First-principles data

At the r2SCAN+U shifted to the HSE06 gap level, Na-ordered P2-NaCo2O4 (Pmmn) shows a refractive index for 589 nm light polarised parallel to the a-axis of 2.75, a real part of the refractive index for E ∥ b at 589 nm of 2.20 and an index of refraction for c-polarized light (589 nm) of 2.89.

At the r2SCAN+U shifted to the HSE06 gap level, YMnGaO5 (Pbam) shows a refractive index for 589 nm light polarised parallel to the a-axis of 2.14, a real part of the refractive index for E ∥ b at 589 nm of 2.29 and an index of refraction for c-polarized light (589 nm) of 2.25.

At the r2SCAN+rVV10 shifted to the HSE06 gap level, TbDyAg2Te4 (Cmm2) shows a refractive index for 589 nm light polarised parallel to the a-axis of 3.80, a real part of the refractive index for E ∥ b at 589 nm of 3.80 and an index of refraction for c-polarized light (589 nm) of 3.71.

According to r2SCAN shifted to the HSE06 gap, ordered Ba0.5Ca0.5SnO3 (Pmc21) has a refractive index for 589 nm light polarised parallel to the a-axis of 2.02, a real part of the refractive index for E ∥ b at 589 nm of 2.02 and an index of refraction for c-polarized light (589 nm) of 2.01.

According to r2SCAN+U shifted to the HSE06 gap, CdNiF5 (C2/c) has an index of refraction for c-polarized light (589 nm) of 1.59, a real part of the refractive index for E ∥ b at 589 nm of 1.72 and a n(589 nm) for E ⊥ bc of 1.88.

According to r2SCAN+rVV10 shifted to the HSE06 gap, CaB2N2H10 (C2) has a RI at 589 nm (22° from the c axis) of 1.67, a real part of the refractive index for E ∥ b at 589 nm of 1.69 and a n(589 nm) at 26° from the a axis of 1.69.

According to r2SCAN+rVV10 shifted to the HSE06 gap, Rb2NbOCl5 (I4mm) has a refractive index perpendicular to the c axis at 589 nm of 1.89 and an index of refraction for c-polarized light (589 nm) of 1.83.

At the r2SCAN+U+rVV10 shifted to the HSE06 gap level, Mn(H2PO4)2·4H2O (P-1) shows a RI at 589 nm (43° from the c axis) of 1.53, a n(589 nm) at 34° from the a axis of 1.53 and a n (λ = 589 nm, E at 47° to b) of 1.56.

According to r2SCAN shifted to the HSE06 gap, FrSbF6 (R-3) has a refractive index perpendicular to the c axis at 589 nm of 1.46 and an index of refraction for c-polarized light (589 nm) of 1.47.

At the r2SCAN shifted to the HSE06 gap level, sodium tetratellurite (P-1) shows a n (λ = 589 nm, E at 49° to b) of 1.97, a RI at 589 nm (50° from the c axis) of 2.05 and a n(589 nm) at 38° from the a axis of 2.19.

At the r2SCAN+rVV10 shifted to the HSE06 gap level, Bi5O7F (P-1) shows a n (λ = 589 nm, E at 36° to b) of 2.31, a RI at 589 nm (51° from the c axis) of 2.34 and a n(589 nm) nearly ⊥ bc of 2.42.

At the r2SCAN+U shifted to the HSE06 gap level, MgNi4O8 (R-3m) shows a refractive index perpendicular to the c axis at 589 nm of 3.03 and an index of refraction for c-polarized light (589 nm) of 2.47.

At the r2SCAN+rVV10 shifted to the HSE06 gap level, Sr2OIBr (C2/m) shows a real part of the refractive index for E ∥ b at 589 nm of 1.82, a n(589 nm) at 35° from the a axis of 1.83 and a RI at 589 nm (27° from the c axis) of 1.84.

According to r2SCAN+U+rVV10 shifted to the HSE06 gap, CsCdMnCl5 (C2/c) has a n(589 nm) at 5° from the a axis of 1.73, a real part of the refractive index for E ∥ b at 589 nm of 1.75 and a refractive index at 589 nm for light polarized nearly perpendicular to the ab plane of 1.76.

At the r2SCAN shifted to the HSE06 gap level, RbMnTiS3 (P-1) shows a n (λ = 589 nm, E at 6° to b) of 2.28, a n(589 nm) at 11° from the a axis of 2.55 and a refractive index at 589 nm for light polarized nearly perpendicular to the ab plane of 3.44.

According to r2SCAN shifted to the HSE06 gap, ZnRuO4 (P2/c) has a n (λ = 589 nm, E at 6° to b) of 2.78, a n(589 nm) at 11° from the a axis of 3.07 and a RI at 589 nm (12° from the c axis) of 4.96.

According to r2SCAN shifted to the HSE06 gap, SmMoO4Cl (C2/m) has a real part of the refractive index for E ∥ b at 589 nm of 1.89, a RI at 589 nm (7° from the c axis) of 2.02 and a n(589 nm) nearly ⊥ bc of 2.03.

At the r2SCAN+rVV10 shifted to the HSE06 gap level, Rb3La3ZrSe8 (R-3m) shows a refractive index perpendicular to the c axis at 589 nm of 2.60 and an index of refraction for c-polarized light (589 nm) of 2.33.

At the r2SCAN+U shifted to the HSE06 gap level, Cu2Mn2O7 (Fdd2) shows a refractive index for 589 nm light polarised parallel to the a-axis of 2.86, a real part of the refractive index for E ∥ b at 589 nm of 3.06 and an index of refraction for c-polarized light (589 nm) of 2.99.

At the r2SCAN+U shifted to the HSE06 gap level, CeH2CP2O6 (C2/m) shows a n(589 nm) at 21° from the a axis of 1.89, a real part of the refractive index for E ∥ b at 589 nm of 1.97 and a RI at 589 nm (44° from the c axis) of 2.02.

According to r2SCAN shifted to the HSE06 gap, Zr5Ti7O24 (Pc) has a refractive index for 589 nm light polarised parallel to the a-axis of 2.25, a n(589 nm, E ⊥ ab) of 2.34 and a real part of the refractive index for E ∥ b at 589 nm of 2.41.

According to r2SCAN+rVV10 shifted to the HSE06 gap, Na2CeYSe4 (P2/m) has a n(589 nm, E ⊥ ab) of 2.16, a real part of the refractive index for E ∥ b at 589 nm of 2.28 and a refractive index for 589 nm light polarised parallel to the a-axis of 2.29.

According to r2SCAN+U shifted to the HSE06 gap, BaNiAtO6 (C2) has a RI at 589 nm (10° from the c axis) of 2.10, a real part of the refractive index for E ∥ b at 589 nm of 2.43 and a n(589 nm) at 12° from the a axis of 2.44.

According to r2SCAN+rVV10 shifted to the HSE06 gap, K2CeSb2S6 (C2/m) has a n(589 nm, E ⊥ ab) of 2.48, a real part of the refractive index for E ∥ b at 589 nm of 3.52 and a refractive index for 589 nm light polarised parallel to the a-axis of 3.53.

According to r2SCAN shifted to the HSE06 gap, Y3BiO7 (Cmcm) has a refractive index for 589 nm light polarised parallel to the a-axis of 2.14, a real part of the refractive index for E ∥ b at 589 nm of 2.12 and an index of refraction for c-polarized light (589 nm) of 2.07.

At the r2SCAN+rVV10 shifted to the HSE06 gap level, C18H24N6NiS4 (C2) shows a real part of the refractive index for E ∥ b at 589 nm of 1.81, a n(589 nm) nearly ⊥ bc of 1.91 and a RI at 589 nm (3° from the c axis) of 2.27.

At the r2SCAN+rVV10 shifted to the HSE06 gap level, Tl3Pb2SbS6 (C2/m) shows a RI at 589 nm (38° from the c axis) of 2.80, a real part of the refractive index for E ∥ b at 589 nm of 3.19 and a n(589 nm) at 20° from the a axis of 3.23.

According to r2SCAN shifted to the HSE06 gap, La3CrS6 (Pnnm) has a refractive index for 589 nm light polarised parallel to the a-axis of 3.06, a real part of the refractive index for E ∥ b at 589 nm of 3.04 and an index of refraction for c-polarized light (589 nm) of 3.27.

According to r2SCAN shifted to the HSE06 gap, Na4BaO3 (Cc) has a n(589 nm) at 6° from the a axis of 1.78, a real part of the refractive index for E ∥ b at 589 nm of 1.78 and a refractive index at 589 nm for light polarized nearly perpendicular to the ab plane of 1.83.

At the r2SCAN shifted to the HSE06 gap level, K3Cm(PO4)2 (P21/m) shows a n(589 nm) at 20° from the a axis of 1.64, a real part of the refractive index for E ∥ b at 589 nm of 1.64 and a RI at 589 nm (20° from the c axis) of 1.65.

At the r2SCAN+rVV10 shifted to the HSE06 gap level, chlorobenzoic acid (P-1) shows a n(589 nm) at 30° from the a axis of 1.52, a RI at 589 nm (45° from the c axis) of 1.90 and a refractive index at 589 nm for light polarized in a second direction, also 45° from c of 2.15.

According to r2SCAN shifted to the HSE06 gap + spin-orbit coupling, Cs2HgPb (Cmcm) has a refractive index for 589 nm light polarised parallel to the a-axis of 2.42, a real part of the refractive index for E ∥ b at 589 nm of 3.16 and an index of refraction for c-polarized light (589 nm) of 2.71.